compound, symmetry, case, theory, remark, result, experiment
Na_Ni in a-Ni55W45, -, mean over sites, r2SCAN, not checked against measurements; a learned potential made the glass; only 1 site gave a value; sites were chosen for an easy hop of the host's atom, "dopant–vacancy pair binding energy, adjacent Ni vacancy, positive if attractive -0.56 eV", -
cubic SrTiO3 (Pm-3m) with Sb on 12.5% of the Ti sites (2.1×10²¹ cm⁻³), -, "periodic array of neutral dopants, at the undoped r2SCAN lattice, no spin-orbit coupling", r2SCAN, the same calculation in HSE06 missed its lab check; forms that distort the whole host were lower, rigid-band electron optical effective mass of the undoped host at equal carrier density 0.783 mₑ; unscreened Drude plasma frequency of the pure host with equivalent rigid-band electron doping 1.92 eV, -
carbon (C), Fd-3m, "W dopant on the C lattice site at the Shockley partial with 90° between its line and Burgers vector, Burgers vector 1/6⟨112⟩, line along ⟨110⟩, glide plane (111), core structure: glide set, with the double-period reconstruction, one defect per 10.1 Å of line", HSE06 on r²SCAN geometries, the same calculation in r2SCAN missed its lab check in Si, "segregation energy to the dislocation for charge state 0, sign chosen so that positive means attraction 5.70 eV; segregation energy to the dislocation for charge state +1, sign chosen so that positive means attraction 5.33 eV; segregation energy to the dislocation for charge state -1, sign chosen so that positive means attraction 6.18 eV", -
bare AlN(10-10), -, "C atom (bonded to O and Mo; C-O 1.21 Å, C-Mo 1.95 Å; one of 2 alike) of intact adsorbed Mo(CO)6, coverage 1.08 per nm²", HSE06 ΔSCF on r²SCAN+rVV10 geometries, not checked against measurements; a bond of the surface opens, core-electron binding-energy shift of C 1s relative to C bonded to O and Mo in molybdenum hexacarbonyl vapour -2.75 eV, -
diamond-cubic Ge, Fd-3m, "Se on Ge's site, in its lowest form at each charge", DD-r²SCAN, -, trap level Et − Ev (2+/+) 0.13 eV; pressure coefficient of the energy separation from the VBM up to the (+2/+1) level 7 meV/GPa; pressure coefficient of the depth of the (+2/+1) charge transition level below the conduction band edge 41 meV/GPa, "Ge (Fd-3m): defect level above the valence band 0.22 eV (single crystal, for Se, Se+ level, double donor, Hall effect)"
adsorbate-free Cu (100) facet, -, "O atom (bonded to C, and to Cu of the surface; accepting an H bond from O) of intact adsorbed hexafluoroacetylacetone (enol), coverage 0.99 per nm²", r²SCAN+rVV10, -, O–C bond length 1.32 Å; O–Cu(surf) bond length 1.98 Å; H-to-acceptor distance in the hydrogen bond received from oxygen 1.73 Å; z − z(top heavy atom of the adsorbate-free surface) 2.0 Å, -
"monoclinic HfO2, space group P21/c, with Y on 6.25% and V on 6.25% of cation sites", -, "stress-free, one quasi-random Hf28Y2V2O64 cell", r²SCAN+rVV10, -, effective coordination number of yttrium 6.6; mean bond distance of Y to its bonded neighbours 2.247 Å; effective coordination number of hafnium 6.6; mean bond distance of Hf to its bonded neighbours 2.120 Å; effective coordination number of vanadium 4.4; mean bond distance of V to its bonded neighbours 1.828 Å, -
(100) silicon with a 2×1 dimer reconstruction and every dimer atom singly H-terminated, -, "etch step (*Si)2(*SiH)SiF + HF(g) → (*Si)(*SiH)SiF2 + *SiH (HF breaking the Si-Si back bond; doped with P; P in place of a subsurface Si, two bonds from the site), 1.18 nm² cell", transition-state theory on RPBE//r²SCAN+rVV10, "r2SCAN+rVV10 missed its lab check on barriers; a state is metallic, and so sensitive to the k-mesh; for very heavy doping, and the dopant's effect is uncertain by about 0.1 eV", log₁₀ of the barrier-crossing rate (s⁻¹ per free site) from the gas phase at 25 °C and 1 Torr -21.6; log₁₀ of the barrier-crossing rate (s⁻¹ per free site) from the gas phase at 250 °C and 1 Torr -10.9; log₁₀ of the barrier-crossing rate (s⁻¹ per free site) from the gas phase at 600 °C and 1 Torr -5.1, -
amorphous oxide with a metal composition of In:Ga:Zn = 3:2:1, -, "In atom (bonded to 6 O; 2.97 Å from the defect) at interstitial H (charge -1; as a hydroxyl; nearest metals Zn at 2.4 Å, Ga at 2.4 Å, Ga at 2.5 Å, Ga at 2.7 Å and In at 2.9 Å)", r2SCAN, "not checked against measurements; a learned potential made the glass; metals trap two of the electrons, and in HSE06 such forms are almost never as stable as charge +1; includes a lasting rearrangement of the glass; without the cell's charged background, about 0.2 eV higher per unit of positive charge; with the core hole its sign may differ", "initial-state In 1s binding energy relative to the average for indium in the defect-free film -0.18 eV; In 1s binding energy shift in the initial-state approximation, relative to the same atom without the defect 0.04 eV", -
bare Ta(110), -, "ordered monolayer of the thiol C12H23F3S (R-SH → RS* + ½ H2, R = 12,12,12-trifluorododecyl), 3.26 molecules per nm², 1 per cell", optB88-vdW on rev-vdW-DF2 geometries, this kind of calculation missed its lab check; such changes were mostly too negative; noisy by about 0.05 eV, change in work function after coating (Δφ) -1.30 eV, -
As_Se in free-standing monolayer 1T-HfSe2, -, -, rev-vdW-DF2, -, favored charge state with the Fermi energy at the gap centre -1 e, -
rutile TiO2, P42/mnm, "Ir on Ti's site, charge +3, spin 1, about D2h symmetry, nucleus: Ti with 6 O at 1.84 to 2.10 Å, 3.08 Å from the atom with the most spin, mean of 2 alike", PBEsol on HSE06 geometries, not checked against measurements; the ground state is unsure, ⁴⁷Ti QCC 10.4 MHz, -
(2×2) phase of fcc-site O on Pt(111) at 1/4 ML coverage, -, "surface O atom (bonded to Pt, and to Ru of the adsorbate; 0.9 Å above the adsorbate-free surface's top heavy atom) beside the adsorbed product of the step RuCp2 → Ru(C5H5)* + C5H5*, coverage 0.94 per nm²", r²SCAN ΔSCF on r²SCAN+rVV10 geometries, "its lab check passed, but had no case like this; the program warned about the relaxation's electronic state; the product may have lower forms", BE(O 1s) relative to the Fermi edge with single-line experimental calibration 529.53 eV, -
W/Ti(0001) (single adatom), -, -, transition-state theory on r²SCAN+rVV10 with PBEsol's prefactor, "this method missed its lab check on barriers; functionals disagree on its spin; the prefactor is assumed, and may be tenfold off", "kex per path, adatom ↔ surface atom (T = 25 °C) 2e-07 s⁻¹; kex per path, adatom ↔ surface atom (T = 100 °C) 0.0012 s⁻¹; kex per path, adatom ↔ surface atom (T = 250 °C) 26 s⁻¹; kex per path, adatom ↔ surface atom (T = 400 °C) 6600 s⁻¹", -
a-In-Zn-O (cation ratio In:Zn = 1:5), -, "O atom (bonded to 2 In and 2 Zn; 2.96 Å from the defect) at interstitial H (charge +1; as a hydroxyl; nearest metals Zn at 2.2 Å, Zn at 2.3 Å, Zn at 2.4 Å, Zn at 2.5 Å and Zn at 2.6 Å)", r2SCAN, such values missed their lab check; a learned potential made the glass, ¹⁷O quadrupole coupling constant (C_Q) 2.16 MHz; electric field gradient asymmetry parameter 0.88, -
"a C dangling bond (backed by three Si, a C adatom over a second-layer C) near the interface of SiO2 on the polar faces of 4H-SiC (model 2)", -, "0.5 Å into the amorphous SiO2 from interface 1, the Si face, (0001), of 4H-SiC against SiO2, total charge 0, reaction: C• + H2 → C-H + H", HSE06, "one path at one site in one model; the released atom ends up bonded, not free; this method missed its lab check", "relative energy of the initial state (zero: separated neutral dangling bond and H2 gas molecule) 0.50 eV; ETS − E(DB⁰) − E(H2, gas) 0.71 eV; final-state energy relative to the isolated neutral dangling bond and gas-phase H2 -2.23 eV", -